Simulation summary

DFT (r2SCAN) run on TlRhS2 in R3m finished: formation energy = -0.56 eV/atom
DFT (PBEsol) run on tetragonal Pb2SnNbO6 in P4/mmm, No. 123 finished: formation energy = -1.77 eV/atom
MACE-MPA-0 (machine-learned potential) run on orthorhombic Mn3Bi in Cmcm, No. 63 finished: formation energy = 0.20 eV/atom
DFT (r2SCAN) run on tetragonal Ti5Te4 in I4/m, No. 87 (remark: doubtful: it relaxed to a cell whose proportions differ from the given one's by over 8%) finished: formation energy = -0.30 eV/atom
MACE-MPA-0 (machine-learned potential) run on tetragonal Hf2VIn in P4/mmm, No. 123 finished: formation energy = -0.08 eV/atom
RPA@PBEsol run on hexagonal Ni5Cu in P-6m2, No. 187 (remark: doubtful: it includes the strain energy of another functional's geometry) finished: formation energy = -0.01 eV/atom
PET-OMAD-S (machine-learned potential) run on rhombohedral Sc2In2AlN5 in R3m, No. 160 finished: formation energy = -0.98 eV/atom
rev-vdW-DF2 run on hexagonal CdAt2 in P63mc, No. 186 finished: formation energy = -0.61 eV/atom
DFT (r2SCAN) run on orthorhombic YAuOSe in Cmme, No. 67 finished: formation energy = -2.14 eV/atom
DFT (PBEsol) run on rhombohedral HfNb2WC4 in R3m, No. 160 finished: formation energy = -0.56 eV/atom
MACE-MPA-0 (machine-learned potential) run on rhombohedral CsZnAs3O6 in R3, No. 146 finished: formation energy = -1.45 eV/atom
hybrid DFT (HSE06) run on tetragonal Sc2O in I41/amd, No. 141 (remark: doubtful: it includes the strain energy of another functional's geometry) finished: formation energy = -2.08 eV/atom
DFT (PBEsol) run on tetragonal UNiGa5 in P4/mmm, No. 123 (remark: not the ground state) finished: formation energy = -0.32 eV/atom
hybrid DFT (HSE06) run on monoclinic Sr3Al2Cd4 in C2/m, No. 12 finished: formation energy = -0.29 eV/atom
DFT (LDA) run on K2CaPbCl6 in Fm-3m (remark: doubtful: it includes the strain energy of another functional's geometry) finished: formation energy = -1.92 eV/atom
DFT (r2SCAN) run on orthorhombic Zr2Ru3PdSi2Ge in Amm2, No. 38 finished: formation energy = -0.72 eV/atom
r²SCAN+D3(BJ) run on rhombohedral Sb2Sc2Se3Te3 in R3m, No. 160 finished: formation energy = -0.97 eV/atom
SevenNet-l3i5 (machine-learned potential) run on tetragonal ScPb2TaO6 in P4/mcc, No. 124 finished: formation energy = -2.35 eV/atom
DFT (PBEsol) run on KAuSe in Cmcm finished: formation energy = -0.67 eV/atom
PET-OMat-S (machine-learned potential) run on hexagonal Fe4GaAlN2 in P-6m2, No. 187 finished: formation energy = -0.11 eV/atom
r²SCAN+D3(BJ) run on monoclinic C6H4BClF3NO2 in C2/c, No. 15 finished: formation energy = -0.84 eV/atom
vdW-DF-cx run on PbZn2O3 in Immm finished: formation energy = -1.36 eV/atom
BLYP run on Pb2ScBiSn2O9 in Cmmm (remark: doubtful: it includes the strain energy of another functional's geometry) finished: formation energy = -1.57 eV/atom
BLYP run on orthorhombic In4Bi in Cmce, No. 64 (remark: doubtful: it includes the strain energy of another functional's geometry) finished: formation energy = 0.09 eV/atom